amorphous In-Ga oxide (In:Ga = 3:1), In atom (neighbours O at 2.10, 2.15, 2.16, 2.19, 2.36 and 2.36 Å; nearest metal In at 3.12 Å; 4.72 Å from the defect) at an O vacancy holding one H (charge 0; as H on metal; the missing O was bonded to 4 In; nearest metals In at 1.9 Å, In at 2.0 Å, In at 2.4 Å, In at 3.8 Å and In at 3.8 Å) by r2SCAN meta-GGA (remark: not checked against measurements; a learned potential made the glass; it may ionize in a larger cell; this method's Ga and In couplings were 30 to 70% too small in two measured radicals; the isotropic part lacks core polarization; this form is never the stable one in HSE06) => isotropic ¹¹⁵In hyperfine coupling 163 MHz, principal ¹¹⁵In hyperfine value (smallest in size) 161 MHz, principal ¹¹⁵In hyperfine value (middle in size) 161 MHz, principal ¹¹⁵In hyperfine value (largest in size) 168 MHz
wurtzite AlN (P6₃mc, hexagonal), Ge_N, overall spin moment 2 μB when the defect charge is +1, 1 μB when it is 0 by HSE06 hybrid DFT => transition level above valence band (+1/0) 2.31 eV, transition level below conduction band (+1/0) 3.28 eV
gallium-doped wurtzite Zn₀.₆₇Mg₀.₃₃O (12.5% of the cation sites) with 6.25% compensating cation vacancies, fully relaxed, one Zn₂₃Mg₁₆Ga₆O₄₈ SQS, uniform switching through the layered hexagonal (P6_3/mmc) structure by HSE06 on r²SCAN+rVV10 geometries => calculated band gap (at the transition state) 3.13 eV
gaseous ZnEt2(SMe2), name: (dimethyl sulfide)diethylzinc by binary-encounter-Bethe (BEB) theory on Hartree-Fock orbitals with an ωB97M-V threshold (remark: not checked against measurements) => total electron-impact ionization cross section at 10 eV 0.519 Å², total electron-impact ionization cross section at 12 eV 1.35 Å², total electron-impact ionization cross section at 15 eV 3.58 Å², total electron-impact ionization cross section at 20 eV 8.74 Å², total electron-impact ionization cross section at 30 eV 16.3 Å², total electron-impact ionization cross section at 50 eV 22.5 Å²
antipolar orthorhombic Hf₀.₅Zr₀.₅O₂ (space group Pbca) in which tantalum substitutes for 6.25% of the cations and nitrogen for 3.12% of the anions, σ = 0, single SQS configuration, Hf₁₅Zr₁₅Ta₂O₆₂N₂ by r2SCAN meta-GGA (remark: not checked against measurements) => energy relative to the polar Pca21 phase -10.7 meV per formula unit
baddeleyite (ZrO₂), Al_Zr, charge +1, spin 1, about C1 symmetry, nucleus: O with 3 Zr at 2.03 to 2.21 Å, 2.73 Å from the atom with the most spin by HSE06 hybrid DFT (remark: a lower, rearranged state exists) => principal ¹⁷O hyperfine value (smallest in size) -0.81 MHz, principal ¹⁷O hyperfine value (middle in size) -1.37 MHz, principal ¹⁷O hyperfine value (largest in size) -13.4 MHz, core-polarization part of the isotropic ¹⁷O hyperfine coupling 3.63 MHz
La₄C₂Br₅ (Immm, orthorhombic), r2SCAN-optimized geometry with lattice parameters a < b < c by HSE06 + Boltzmann transport with a constant mean free path (remark: not checked against measurements; without dispersion, so weakly bound layers or chains may lie too far apart) => transverse orbital magnetoresistance Δρ/ρ (averaged over three axes, with field times mean free path at 100 T nm) 0.94 %, transverse orbital magnetoresistance Δρ/ρ (averaged over three axes, with field times mean free path at 1000 T nm) 55 %, longitudinal orbital magnetoresistance Δρ/ρ (averaged over three axes, with field times mean free path at 100 T nm) 0.46 %, longitudinal orbital magnetoresistance Δρ/ρ (averaged over three axes, with field times mean free path at 1000 T nm) 10 %
InP (F-43m) with Ge on 3.7% of the In sites (7.3×10²⁰ cm⁻³), periodic array of neutral dopants, at the undoped r2SCAN+rVV10 lattice, no spin-orbit coupling by HSE06 on r²SCAN geometries (remark: this method missed its lab check) => rise of the absorption edge (undoped host with as many electrons in rigid bands) 1.114 eV, optical effective mass (undoped host with as many electrons in rigid bands) 0.273 m_e, unscreened plasma energy (undoped host with as many electrons in rigid bands) 1.92 eV
Pt₂Si (I4/mmm, tetragonal), atomic site-swapping disorder, degree of long-range order η = 0.75, 1 for perfect order, 0 for a random alloy by LDA on PBEsol geometries (remark: even the perfect host changes shape in PBEsol, so it may not keep this structure; the lattice partly rebuilt itself on relaxing; a cell changed shape, which a film might not allow) => density of states at the Fermi level 0.36 states/(eV atom), energy above the perfect crystal 0.198 eV/atom
gaseous Co(C2H4)(CO)2(NO) by PBE0-D3(BJ) => shortest Co-C distance (centre to ligand) 1.785 Å, longest Co-C distance (centre to ligand) 2.136 Å, Co-N distance (centre to ligand) 1.669 Å, intrinsic atomic orbital charge on the central Co 0.75 e, Bader charge on the central Co 0.71 e
hydroxylated β-Ga2O3(010), with 5.8 terminal OH and 5.8 bridging OH per nm², after replacing 0.7 OH per nm² by Cl, 1.37 nm² cell by r²SCAN+rVV10 (remark: from a provisional projection) => mean Cl-Ga ICOHP (added Cl bonded to 1 Ga) -6.03 eV, mean Cl-Ga bond order ICOBI (added Cl bonded to 1 Ga) 0.74
F-terminated m-HfO₂(1̄11) (18.3 F nm⁻²), surface Hf atom (bonded to 4 F and 4 O; 2.3 Å below the adsorbate-free surface's top heavy atom) beside intact adsorbed MeOH, adsorbed at an areal density of 0.76/nm² by HSE06 ΔSCF on r²SCAN+rVV10 geometries (remark: its lab check passed, but had no case like this; the surface is metastable, as it has a lower form; a bond of the surface opens; less sure for a transition metal in a compound) => core-level Hf 4f7/2 binding-energy shift (relative to the substrate's own line) 1.10 eV